Simulation summary

Q: What does r2SCAN give for Ir$_{4}$CeB$_{4}$ in P4$_{2}$/n?
A: The largest atomic magnetic moment is 0.83 μB, the μ_0M_s is 0.08 T and the absolute value of the spin polarization at E$_{F}$ is 44 %.

Task: estimate the HSE06 result for ordered NbI$_{2.5}$Br$_{1.5}$ in P1.
Answer: calculated E$_{g}$ (direct) 1.40 eV

Q: What does PBEsol+DMFT at 600 K with a fixed double counting give for FeTiAs in Pnma (double counting: fixed, kelvin: 600)?
A: The DMFT magnetic-ion character of the band-edge states (lesser of the two edge values, 0 if there is no gap or a broad band defines it) is 0.0 %.

Task: estimate the r2SCAN+rVV10 result for Bi$_{2}$Ni$_{3}$S$_{2}$ in R$\bar{3}$m.
Answer: magnetization M 0.0 μB per atom

Q: What does r2SCAN give for Ti$_{2}$Hf$_{7}$Se in P$\bar{6}$m2?
A: The ΔH$_{f}$ is -0.2 eV per atom.

Q: What does r2SCAN give for Cd$_{3}$SbI$_{3}$ in Pm?
A: The volumetric mass density is 4.78 g/cm3, the E$_{compound}$ − E$_{competing}$ phases is 6 meV atom⁻¹ and the cohesion energy is 1.87 eV per atom.

Q: What does r2SCAN give for Na2O2 in Pa-3?
A: The volumetric mass density is 2.41 g/cm3, the E$_{compound}$ − E$_{competing}$ phases is 68 meV atom⁻¹ and the cohesion energy is 3.09 eV per atom.
Experiment gives Na2O2 (P-62m) a density of 2.61 g/cm³.

Q: What does r2SCAN give for LaAuGe in P-6m2?
A: The bulk elastic modulus is 87 GPa.

Task: estimate the r2SCAN result for ReBaN$_{2}$ in I$\bar{4}$2d.
Answer: V/N 17 A^3/atom

Task: estimate the r2SCAN+rVV10 result for PtSi$_{2}$As$_{2}$ in Cc.
Answer: G 74 GPa and elastic modulus 186 GPa

Q: What does r2SCAN+U give for ZrMnCl$_{6}$ in R$\bar{3}$?
A: The calculated energy gap is 3.0 eV.

Task: estimate the r2SCAN+U result for Mn$_{2}$TiO$_{6}$H$_{2}$ in C2/m.
Answer: largest atomic magnetic moment 3.32 μB, μ_0M_s 0.00 T and energy of the lowest non-ferromagnetic order relative to the ferromagnetic state -23.8 meV per magnetic atom